DFT results

CdZn2Te3(010) surface [Imm2, No. 44], 19.7 Å film by r2SCAN+D4 => electron affinity χ 3.63 eV
HgZn4STe4(11-20) surface [R3m, No. 160], 8.5 Å film by r2SCAN+rVV10 => electron affinity χ 3.67 eV
InAl2P2Sb(11-20) surface [P3m1, No. 156], 6.1 Å film by DFT-PBEsol => electron affinity χ 4.93 eV
KTlCl4(001) surface [I41/a, No. 88], 7.5 Å film by HSE12s => electron affinity χ 4.50 eV
K2RuBr6(001) surface [C2/m, No. 12], 11.8 Å film by v2-sregTM => electron affinity χ 5.52 eV
MgCuInTe3(010) surface [Cm, No. 8], 6.6 Å film by MS0 => electron affinity χ 3.96 eV
CdZnO2(010) surface [Cmc21, No. 36], 6.3 Å film by BEEF-vdW => electron affinity χ 5.21 eV
ilmenite-type NaMnCl3(10-11) surface, 16.2 Å film by hybrid DFT (HSE06) => electron affinity χ 2.09 eV
CuHfNS(11-20) surface [R-3m, No. 166], 9.0 Å film by TASK => electron affinity χ 3.35 eV
ScAlN2(100) surface [P4/nmm, No. 129], 12.3 Å film by hybrid DFT (HSE06) => electron affinity χ 2.67 eV
Cs2Zn2STe2(110) surface [C2/m, No. 12], 8.2 Å film by hybrid DFT (HSE06) => electron affinity χ 1.33 eV
InGa2Sb3(110) surface [Cmc21, No. 36], 13.0 Å film by hybrid DFT (HSE06) => electron affinity χ 3.63 eV
Zr2Sn3S7Se3 [Cm, No. 8], nanosheet, 2 layers by r2SCAN+D3(BJ) => electron affinity χ 5.39 eV
ZnGaAsS(11-20) surface [R3m, No. 160], 5.9 Å film by DFT-PBEsol => electron affinity χ 4.44 eV
vacancy-ordered double perovskite K2TiCl6 [Fm-3m], (111) surface, 22.5 Å film by TM => electron affinity χ 4.47 eV
delafossite CuAlO2(11-20) surface [R-3m, No. 166], 8.5 Å film by r2SCAN-L => electron affinity χ 2.85 eV